Simulation summary

Q: What does r2SCAN on r2SCAN+rVV10 geometries give for a surface F atom (bonded to Hf of the adsorbate; 0.7 Å above the adsorbate-free surface's top heavy atom) beside reacted HfCp(NMe2)3 (split into C9H17FHfN2 (with F from the slab, with no bond to the surface) and C2H6N (on Si)) on F-covered Si(100)-p(2×1) with all dimers doubly occupied (one F per dimer Si) (coverage 0.85 per nm²) (remark: other products may be lower)?
A: The Bader effective charge of fluorine in the ground state is -0.76 e and the final-state Bader charge of F, including the core-hole charge is -0.01 e.

Task: estimate the PBEsol on rescaled r2SCAN geometries result for a freestanding NW (wire axis ∥ [10-10], D = 0.99 nm) of Cu2Al3 (P-3m1) (38 atoms per repeat, as Al22Cu16) (remark: this method missed its lab check on elements' work functions; run without spin, though it may be magnetic).
Answer: work function 4.40 eV

Task: estimate the DD-PBE0 on HSE06 geometries result for Hf-site Ag (Ag_{Hf}) in ordered Hf0.5Zr0.5O2 (Pc) (polar orthorhombic phase, Hf and Zr in alternate (001) planes, charge +1, spin 1, about C1 symmetry, nucleus: O with 2 Zr at 2.10 to 2.11 Å, 1 O at 2.19 Å and 1 Hf at 2.67 Å, 4.67 Å from the atom with the most spin) (remark: a lower, rearranged state exists).
Answer: ¹⁷O A_iso -20.8 MHz, anisotropic ¹⁷O hyperfine coupling constant b (A∥ = a + 2b) -45.2 MHz, oxygen-17 quadrupole coupling constant (QCC) -9.67 MHz and spin density integrated over the atom's Voronoi cell 0.563 electrons

Task: estimate the transition-state theory on ωB97M-V//r2SCAN+rVV10 result for the reaction O-H* + Sb(NMe2)3 → O-Sb(NMe2)2* + HNMe2 (first ligand exchange) on hydroxylated α-Al2O3(0001), with 15.3 bridging OH per nm² (1.37 nm² cell) (remark: r2SCAN+rVV10 missed its lab check on barriers).
Answer: log10(k/s⁻¹) from the adsorbed state at 100 °C 1.0, log10(k/s⁻¹) from the adsorbed state at 200 °C 3.2, log10(k/s⁻¹) from the adsorbed state at 300 °C 4.7 and log10(k/s⁻¹) from the adsorbed state at 400 °C 5.7